According to r2SCAN+rVV10, the band of the Si-N stretch of NH bonded to Hf and Si (mixed with the motion of the slab's own bonds; one mode per cell) at the reacting site after the step N-H* + Hf(MeCp)2Me(OMe) → N-Hf(MeCp)2(OMe)* + CH4 on (0001)-oriented β-Si3N4 with 6.0 NH2 and 6.0 NH surface species per nm² (1.5 nm² cell) (remark: the product may have lower forms) has a mean length of the stretching bonds of 1.722 Å, a Cartesian force constant between the bond's two atoms (along the bond) of 17.7 eV/Å² and a share of the named motion in the band of 39 %.
According to r2SCAN+rVV10, the band of the Si-O stretch of O bonded to Hf and Si (mixed with the Hf-O stretch of O bonded to Hf and Si; one mode per cell) at the reacting site before the step Hf-O-H* + ZrCl4 → Hf-O-ZrCl3* + HCl (earlier: HfCl4 binds at O-H and loses Cl as HCl, then H2O replaces the grafted group's Cl with OH, releasing HCl (three times)) on low-cristobalite SiO2(101) (single-silanol coverage: 4.9 nm⁻²) (1.6 nm² cell) has a mean length of the stretching bonds of 1.608 Å, a Cartesian force constant between the bond's two atoms (along the bond) of 26.6 eV/Å² and a share of the named motion in the band of 49 %.